compound & space group & system & method & remark & result \\
\hline
In4GaAlN6 & No. 156 & - & PBEsol & doubtful: the gap is so narrow that the bands may be inverted & directionally averaged hole effective mass (harmonic mean) 0.122 m_0 \\
B2NP & No. 160 & biaxial ε_∥ = +3%, (10-10) plane & r2SCAN & - & energy relative to the unstrained structure 26.22 meV atom⁻¹; average in-plane stress (σ_xx + σ_yy)/2 (tensile > 0) 15.32 GPa \\
BaCaHgF6 & Imm2 & - & r2SCAN & - & formation energy from the elements -3.30 eV atom⁻¹ \\
Ti3Te4 & No. 166 & - & LDA+SOC & - & electronic DOS in a window of about ±0.2 eV centered on the Fermi energy 1.436 states/eV per atom; largest on-site spin moment 0.695 μB; maximum absolute site-resolved orbital moment m_orb 0.020 μB \\
RbBaSrO6I & No. 146 & - & r2SCAN & - & softest optical mode frequency at q = 0 (negative if unstable) 33.45 cm⁻¹; average electronic part of the relative permittivity 2.986; orientationally averaged refractive index in the long-wavelength limit 1.728; signed birefringence (n_ε − n_ω) -0.058 \\
Ta4Ti2C3 & No. 156 & - & PBEsol & - & electronic DOS in a window of about ±0.2 eV centered on the Fermi energy 0.755 states/eV per atom \\
InGa3As4 & P-4m2 & - & OFR2 & - & formation energy from the elements -0.36 eV atom⁻¹ \\
TiGeO4 & No. 88 & - & r2SCAN & - & ρ 5.395 g/cm^3; mean NN distance 1.806 Å; a-axis length 4.692 Å; unit cell dimension c 10.32 Å; average bond length from Ti to its 8 closest atoms 2.108 Å \\
Mn4Zn3GaSi4 & No. 38 & with the lattice vectors of Mn4Zn3GaGe4 & HSE06 & - & calculated electronic band gap 0.00 eV \\
InSnSb & F-43m & - & MS2 & - & formation energy from the elements 0.16 eV atom⁻¹ \\
Ba4RhAsBrCl & No. 10 & -1% uniaxial deformation along [010] & PBEsol & - & softest optical mode frequency at q = 0 (negative if unstable) 35.50 cm⁻¹ \\
TaCo3Zn2 & No. 123 & - & HSEsol & doubtful: the cell isn't fully relaxed & total magnetic moment per atom 0.74 μB/atom \\